formula & symmetry & case & functional & remark & quadrupole interaction constant eQV_zz/h for zirconium-91 [MHz] \\
\hline
monoclinic ZrO2 & P21/c & Cl on O's site next to a vacancy of O, charge 0, spin 1/2, on the O site with 3 Zr at a mean 2.09 Å and the O site with 3 Zr at a mean 2.09 Å, about C1 symmetry, nucleus: Zr with 6 O at 2.03 to 2.32 Å, 4.01 Å from the atom with the most spin & DD-PBE0 on HSE06 geometries & not checked against measurements; the sign means little, as η is near 1 & -39.1 \\